{"compound": "Sr2YbTaO6", "space_group": "P21/c", "method": "r²SCAN", "oxygen 2p occupation number per atom": 5.1, "occupied O 2p band center relative to the valence band maximum [eV]": -2.33}